DFT results

Ti₁₂CO₃N₂ (space group Cmm2, no. 35)
functional: HSE12s
D(E) averaged from about 0.4 eV below to about 0.4 eV above EF: 0.384 states/eV per atom

Ir₄CuAlGa₂ intermetallic (space group Amm2, no. 38)
functional: GGA-PBEsol
D(E) averaged from about 0.4 eV below to about 0.4 eV above EF: 0.388 states/eV per atom
mixing energy relative to Ir₄CuGa₃ and Ir₄CuAl₃ in the I4/mmm structure: 1.449 meV/atom

CaMgAl intermetallic (space group P6̄2m, no. 189)
functional: r²SCAN
D(E) averaged from about 0.4 eV below to about 0.4 eV above EF: 0.487 states/eV per atom

Nb6CP2 (space group C2/m), Ti substituting for Nb (14-fold site), 1 in 18
functional: r²SCAN
D(E) averaged from about 0.4 eV below to about 0.4 eV above EF: 0.428 states/eV per atom

Sc₈P₃Te₃S (space group R3̄m, no. 166)
functional: GGA-PBEsol
D(E) averaged from about 0.4 eV below to about 0.4 eV above EF: 0.517 states/eV per atom

Nb₁₀Se₃O (space group Amm2, no. 38)
functional: r2SCAN+D3(BJ)
D(E) averaged from about 0.4 eV below to about 0.4 eV above EF: 0.672 states/eV per atom

Ti₂GaC MAX phase (space group P6₃/mmc, no. 194), Pb dopant on a Ti site (Pb(Ti)), 1 in every 16 substituted
functional: r²SCAN
D(E) averaged from about 0.4 eV below to about 0.4 eV above EF: 0.352 states/eV per atom

tungsten iron boride (W₃FeB₃) (space group Cmcm, no. 63)
functional: vdW-DF2
D(E) averaged from about 0.4 eV below to about 0.4 eV above EF: 0.522 states/eV per atom

MgPt₉Al₂ intermetallic (space group P4/mmm, no. 123), neutral Mg-on-Pt antisite (Mg(Pt)) (site 2 of 4), 48-atom supercell
functional: HSE12s
D(E) averaged from about 0.4 eV below to about 0.4 eV above EF: 0.468 states/eV per atom

Sc3SiC (space group Pm-3m), Ge substituting for Si, 1 in 7
functional: HSE
D(E) averaged from about 0.4 eV below to about 0.4 eV above EF: 0.374 states/eV per atom

lead silicide (PbSi₃) (space group P4̄m2, no. 115), Al dopant on a Pb site (Al(Pb)), 1 in every 8 substituted
functional: GGA-PBEsol
D(E) averaged from about 0.4 eV below to about 0.4 eV above EF: 0.207 states/eV per atom

Mo₂V₂S₃Se₅ (space group Pm, no. 6), Bi dopant on a vanadium site (Bi(V)) (site 2 of 2), 1 in every 4 substituted
functional: LDA
D(E) averaged from about 0.4 eV below to about 0.4 eV above EF: 0.534 states/eV per atom
spin polarization near EF: 2.27 %
max. atomic spin moment ms: 0.434 μ_B

AgCrTeF₂ (space group P2/m, no. 10), S dopant on a F site (S(F)), 1 in every 12 substituted
functional: GGA-PBEsol
D(E) averaged from about 0.4 eV below to about 0.4 eV above EF: 0.279 states/eV per atom
spin polarization near EF: 55.03 %
total spin magnetic moment of the cell: 19.56 μ_B
max. atomic spin moment ms: 2.786 μ_B

Sc₄RuPd₃ intermetallic (space group P4/mmm, no. 123), Ir dopant on a Ru site (Ir(Ru)), 1 in every 4 substituted
functional: HISS
D(E) averaged from about 0.4 eV below to about 0.4 eV above EF: 0.393 states/eV per atom

TiWMoAl₉ intermetallic (space group Fmm2, no. 42), neutral Al vacancy (V(Al)) (next to 8 Al, 2 Mo and 2 W), 36-atom supercell
functional: r²SCAN
D(E) averaged from about 0.4 eV below to about 0.4 eV above EF: 0.240 states/eV per atom

Hf₂TaS₄Se₂ (space group P3̄m1, no. 164), Te dopant on a S site (Te(S)) (site 1 of 2), with 6.25% tellurium
functional: MS1
remark: doubtful: the k-mesh, or the interpolation on it, may be too coarse
D(E) averaged from about 0.4 eV below to about 0.4 eV above EF: 0.254 states/eV per atom

barium iridium germanide (BaIr₄Ge₆) (space group I4̄2m, no. 121)
functional: r²SCAN
D(E) averaged from about 0.4 eV below to about 0.4 eV above EF: 0.224 states/eV per atom

Ni₁₅PdPt₁₆ intermetallic (space group I4/mmm, no. 139)
functional: SOGGA11
D(E) averaged from about 0.4 eV below to about 0.4 eV above EF: 1.593 states/eV per atom
spin polarization near EF: -33.53 %
max. atomic spin moment ms: 0.755 μ_B

Y₂Sc₄Ge₃O₂ (space group I4/mmm, no. 139)
functional: GGA-PBEsol
D(E) averaged from about 0.4 eV below to about 0.4 eV above EF: 0.505 states/eV per atom

hafnium zinc tin nitride (Hf₄ZnSnN₂) (space group P6̄m2, no. 187), O dopant on a N site (O(N)), 1 in every 8 substituted
functional: r²SCAN
D(E) averaged from about 0.4 eV below to about 0.4 eV above EF: 0.347 states/eV per atom

palladium copper antimonide (Pd₁₂CuSb₃) (space group P4/mmm, no. 123), neutral Sb-on-Pd antisite (Sb(Pd)) (site 4 of 5), 32-atom supercell
functional: r²SCAN
D(E) averaged from about 0.4 eV below to about 0.4 eV above EF: 0.453 states/eV per atom

Sc6In2O (space group Fm-3m)
functional: vdW-DF3-opt1
D(E) averaged from about 0.4 eV below to about 0.4 eV above EF: 1.054 states/eV per atom

Mg₆LaCu₂ intermetallic (space group P4/mmm, no. 123)
functional: r²SCAN
D(E) averaged from about 0.4 eV below to about 0.4 eV above EF: 0.503 states/eV per atom

zirconium nitride (Zr₄N₃) (space group Cmmm, no. 65)
functional: vdW-DF-C09
D(E) averaged from about 0.4 eV below to about 0.4 eV above EF: 0.399 states/eV per atom

hafnium zirconium tantalum selenide (HfZr₂TaSe₈) (space group P2/m, no. 10), neutral Se vacancy (V(Se)) (site 2 of 4), 24-atom supercell
functional: r2SCAN+rVV10
D(E) averaged from about 0.4 eV below to about 0.4 eV above EF: 0.337 states/eV per atom

Zr₂NiAl₈ intermetallic (space group P4/mmm, no. 123)
functional: r²SCAN
D(E) averaged from about 0.4 eV below to about 0.4 eV above EF: 0.357 states/eV per atom

Nb5Ge (space group Cmmm)
functional: HSE
D(E) averaged from about 0.4 eV below to about 0.4 eV above EF: 0.640 states/eV per atom

cubic perovskite BaMoO3 (space group Pm-3m), Te substituting for Mo, 12.5% Te
functional: r²SCAN
remark: doubtful: the cell's symmetry or starting geometry may have kept it from a lower structure
D(E) averaged from about 0.4 eV below to about 0.4 eV above EF: 0.374 states/eV per atom

Pt₄In intermetallic (space group C2/c, no. 15)
functional: optB88-vdW
D(E) averaged from about 0.4 eV below to about 0.4 eV above EF: 0.629 states/eV per atom

Be17Hf2 (space group R-3m), neutral Hf vacancy, 38-atom cell
functional: LDA
D(E) averaged from about 0.4 eV below to about 0.4 eV above EF: 0.171 states/eV per atom

MoCr₄Pt intermetallic (space group F4̄3m, no. 216), Mn dopant on a Cr site (Mn(Cr)), 1 in every 16 substituted
functional: r²SCAN
D(E) averaged from about 0.4 eV below to about 0.4 eV above EF: 0.893 states/eV per atom

Ag₂ZnGeTe₄ (space group I4̄2m, no. 121), neutral Zn vacancy (V(Zn)), 32-atom supercell
functional: HSE
D(E) averaged from about 0.4 eV below to about 0.4 eV above EF: 0.336 states/eV per atom